Within DFT (PBEsol), MgAg2TiSe4 [I-4, No. 82] is found to have an elastic Debye temperature θD of 161.4 K.
Within DFT (LDA), Ca4SeTe3 [Cmmm, No. 65] is found to have an elastic Debye temperature θD of 276.7 K.
Pd5Al [Pmmn, No. 59] was studied in DFT (r2SCAN), where its elastic Debye temperature θD equals 272.6 K.
Within PET-OMat-S (machine-learned potential), GdRhGa [C2/m, No. 12] is found to have an elastic Debye temperature θD of 215.9 K.
Within hybrid DFT (HSE06), Zn3SnHg2S6 [P1] is found to have an elastic Debye temperature θD of 177.7 K.
Sc4GeAsTe2 [P2/m, No. 10] was studied in DFT (PBEsol), where its elastic Debye temperature θD equals 349.3 K.
Within DFT (PBEsol), Li2Ta2SeS3 [P3m1] is found to have an elastic Debye temperature θD of 383.6 K.
ScGaInAlN4 [Pm, No. 6] was studied in DFT (PBEsol), where its elastic Debye temperature θD equals 515.3 K.
Within DFT (PBEsol), Mg2SbN3 [C2/c, No. 15] is found to have an elastic Debye temperature θD of 537.5 K.
Within hybrid DFT (HSE06), WRh [Pmma, No. 51] is found to have an elastic Debye temperature θD of 441.3 K.
Within DFT (PBEsol), MgBeZn2S4 [I-42m] is found to have an elastic Debye temperature θD of 403.6 K.
Within SG4, GaAl4N2As3 [I-4m2, No. 119] is found to have an elastic Debye temperature θD of 443.1 K.